Computed values

rVV10 run on NbWS2Se2 (C2/m) finished: formation energy = -0.82 eV per atom
HSE06+D3(BJ) run on Hf2NbSnS8 (#10) (remark: doubtful: it includes the strain energy of another functional's geometry) finished: formation energy = -1.33 eV per atom
PET-OMat-S (machine-learned potential) run on LaNi2Ga5 (#71) finished: formation energy = -0.52 eV per atom
r2SCAN+SOC run on ordered Sn0.75Ge0.25Te0.375Se0.625 (#139) (remark: doubtful: it includes the strain energy of another functional's geometry) finished: formation energy = -0.25 eV per atom
PBEsol run on BaRu2BP (#107) finished: formation energy = -0.64 eV per atom
optB88-vdW run on Hf2TiN2 (#12) (remark: doubtful: it includes the strain energy of another functional's geometry) finished: formation energy = -1.79 eV per atom
PBEsol run on BaMg6Ag2Au2 (#38) finished: formation energy = -0.38 eV per atom
r2SCAN run on BiSb3Te3S3 (#6) (remark: doubtful: it includes the strain energy of another functional's geometry) finished: formation energy = -0.18 eV per atom